First-principles data

When the gas-phase reaction cyclo[CH(SiI3)CHCHCHCH] → cyclo[CHCHCHCHCHI] + SiI2 is calculated with optB88-vdW//PBE0-D3(BJ) (remark: the same calculation in ωB97M-V missed its lab check on main-group barriers; the saddle lies below the separated products), the one-step enthalpy of activation, 298 K is 215.0 kJ/mol.
When the gas-phase silylation WF6 + Si2Cl6 → W(SiCl3)F5 + SiCl3F is calculated with ωB97M-V//ωB97X-D3(BJ) (remark: not checked against measurements), the activation enthalpy at 298 K relative to the separated reactants on the singlet surface is 252.0 kJ/mol.
When the gas-phase reaction MoO2(acac)2 + NH3 → MoO2(NH2)(acac) + Hacac (acac: acetylacetonato) is calculated with r2SCAN-D4//ωB97M-V (remark: not checked against measurements; the saddle lies below the separated products; the barrier from the reactants' complex may be much higher), the enthalpy of activation at 298 K (one step, relative to separated reactants) is 19.9 kJ/mol.
We ran r2SCAN-D4//PBE0-D3(BJ) on the gas-phase reaction Ti(iPr)(NMe2)3 → TiH(NMe2)3 + propene (remark: not checked against measurements) and found that its Δ‡H at 298 K (one step) is 139.9 kJ/mol.
When the gas-phase reaction Hf(CH3)2Cp2 + SiH(NH2)3 → HfH(CH3)Cp2 + Si(CH3)(NH2)3 (second reactant: a molecular model of a hydride on nitride; surface modeled: silicon nitride) is calculated with ωB97M-V//ωB97X-D3(BJ) (remark: not checked against measurements), the activation enthalpy at 298 K relative to the separated reactants on the singlet surface is 76.8 kJ/mol.
We ran PBE0-D3(BJ) on the gas-phase reaction B(OMe)3 + NH3 → B(NH2)(OMe)2 + MeOH (remark: not checked against measurements; the barrier from the reactants' complex may be much higher) and found that its enthalpy of activation at 298 K (one step, relative to separated reactants) is 92.9 kJ/mol and its ΔS^‡ of the elementary step at 298 K and 1 bar, vs. separated reactants is -153 J/(mol K).
When the ligand redistribution NbF₅(g) + BCl₃(g) → NbClF₄(g) + BCl₂F(g) is calculated with CCSD(T)//ωB97X-D3(BJ) (remark: not checked against measurements; its basis overbinds saddles with such heavy atoms, so the barrier is probably too low), the activation enthalpy at 298 K relative to the separated reactants on the singlet surface is -5.9 kJ/mol.
When the gas-phase formation of Ti(SiHCl₂)F₃ and HF from TiF₄ and SiH₂Cl₂ by silylation is calculated with PW6B95-D3(BJ)//ωB97X-D3(BJ) (remark: not checked against measurements), the activation enthalpy at 298 K relative to the separated reactants on the singlet surface is 210.4 kJ/mol.
We ran ωB97M-V//PBE0-D3(BJ) on the gas-phase reaction Al(vinyl)Cl2 → AlHCl2 + C2H2 (remark: not checked against measurements) and found that its Δ‡H at 298 K (one step) is 207.9 kJ/mol, its single-step barrier height in Gibbs free energy at 298 K and 1 bar is 210 kJ/mol, its single-step barrier height in Gibbs free energy at 500 K and 1 bar is 210 kJ/mol and its single-step barrier height in Gibbs free energy at 700 K and 1 bar is 210 kJ/mol.
We ran r2SCAN-D4//PBE0-D3(BJ) on the gas-phase reaction BH2(tBu) → BH3 + Me2C=CH2 (remark: the same calculation in ωB97M-V missed its lab check; the saddle lies below the separated products) and found that its Δ‡H at 298 K (one step) is 54.8 kJ/mol.
When the gas-phase reaction Zr(tBu)(OMe)3 → ZrH(OMe)3 + Me2C=CH2 is calculated with CCSD(T)//PBE0-D3(BJ) (remark: not checked against measurements), the Δ‡H at 298 K (one step) is 140.7 kJ/mol.
When the gas-phase reaction SiH3Cl → SiH2 + HCl is calculated with CCSD(T)//ωB97M-V (remark: not checked against measurements; the saddle lies below the separated products), the Δ‡H at 298 K (one step) is 306.3 kJ/mol.
We ran ωB97M(2)//PBE0-D3(BJ) on the gas-phase reaction Zr(NEt2)4 → ZrH(NEt2)3 + EtN=CHMe (remark: not checked against measurements; the saddle lies below the separated products) and found that its Δ‡H at 298 K (one step) is 161.4 kJ/mol.
We ran ωB97M-V//ωB97X-D3(BJ) on the gas-phase reaction Al(CH3)3 + cyclo[OSiH2OSiH2OSiH2OSiH2] → Al(OSiH2OSiH2OSiH2OSiH2CH3)(CH3)2 (second reactant: a molecular model of a siloxane ring of four Si; surface modeled: silica) (remark: not checked against measurements) and found that its activation enthalpy at 298 K relative to the separated reactants on the singlet surface is 19.3 kJ/mol.
We ran ωB97M-V//PBE0-D3(BJ) on the gas-phase reaction InMe2(dmp) + NH3 → InMe(NH2)(dmp) + CH4 (dmp: 3-dimethylaminopropyl) (remark: not checked against measurements; the barrier from the reactants' complex may be much higher) and found that its enthalpy of activation at 298 K (one step, relative to separated reactants) is 98.8 kJ/mol, its activation Gibbs energy ΔG‡ at 298 K and 1 bar for a single step, with separated reactants as the zero of energy is 143 kJ/mol, its activation Gibbs energy ΔG‡ at 500 K and 1 bar for a single step, with separated reactants as the zero of energy is 175 kJ/mol and its activation Gibbs energy ΔG‡ at 700 K and 1 bar for a single step, with separated reactants as the zero of energy is 205 kJ/mol.
We ran ωB97M(2)//PBE0-D3(BJ) on the gas-phase reaction Y(OEt)3 → Y(OH)(OEt)2 + C2H4 (remark: not checked against measurements) and found that its Δ‡H at 298 K (one step) is 279.0 kJ/mol.
When the gas-phase oxidative addition Ru(C2H5)Cp(CO) + HCl → RuH(C2H5)CpCl(CO) is calculated with PW6B95-D3(BJ)//ωB97X-D3(BJ) (remark: the same calculation in ωB97M-V missed its lab check on activation energies), the activation enthalpy at 298 K relative to the separated reactants on the singlet surface is 30.2 kJ/mol.
When the gas-phase reaction RuI3 + NH3 → RuI2(NH2) + HI is calculated with ωB97M-V//PBE0-D3(BJ) (remark: not checked against measurements; the products need a change of spin; the barrier from the reactants' complex may be much higher), the enthalpy of activation at 298 K (one step, relative to separated reactants) is 75.3 kJ/mol, the activation Gibbs energy ΔG‡ at 298 K and 1 bar for a single step, with separated reactants as the zero of energy is 115 kJ/mol, the activation Gibbs energy ΔG‡ at 500 K and 1 bar for a single step, with separated reactants as the zero of energy is 143 kJ/mol and the activation Gibbs energy ΔG‡ at 700 K and 1 bar for a single step, with separated reactants as the zero of energy is 169 kJ/mol.
We ran optB88-vdW//PBE0-D3(BJ) on the gas-phase reaction Ru(CH2CHCH2)2(cod) → Ru(cod) + CH2CHCH2CH2CHCH2 (cod: 1,5-cyclooctadiene) (remark: the same calculation in ωB97M-V missed its lab check on main-group barriers; the saddle lies below the separated products) and found that its one-step enthalpy of activation, 298 K is 232.4 kJ/mol.
When the gas-phase reaction WCp2H2 + HF → WCpH2F + CpH is calculated with CCSD(T)//PBE0-D3(BJ) (remark: not checked against measurements; the barrier from the reactants' complex may be much higher), the enthalpy of activation at 298 K (one step, relative to separated reactants) is 160.5 kJ/mol.
When the gas-phase reaction SiMe3(OEt) + HF → SiMe2F(OEt) + CH4 is calculated with ωB97M(2)//PBE0-D3(BJ) (remark: not checked against measurements; the barrier from the reactants' complex may be much higher), the enthalpy of activation at 298 K (one step, relative to separated reactants) is 132.3 kJ/mol.
We ran ωB97M(2)//PBE0-D3(BJ) on the gas-phase reaction Zn(OiPr)2 + HF → ZnF(OiPr) + iPrOH (remark: not checked against measurements; the saddle lies below the separated products; the reactants first form a complex; the barrier from the reactants' complex may be much higher) and found that its enthalpy of activation at 298 K (one step, relative to separated reactants) is -47.0 kJ/mol.
We ran ωB97M(2)//PBE0-D3(BJ) on the gas-phase reaction AlCl2(NEtMe) → AlCl2(NHMe) + C2H4 (remark: not checked against measurements) and found that its Δ‡H at 298 K (one step) is 315.1 kJ/mol.
We ran CCSD(T)//PBE0-D3(BJ) on the gas-phase reaction SiBr4 + H2S → SiBr3(SH) + HBr (remark: not checked against measurements; the barrier from the reactants' complex may be much higher) and found that its enthalpy of activation at 298 K (one step, relative to separated reactants) is 152.9 kJ/mol.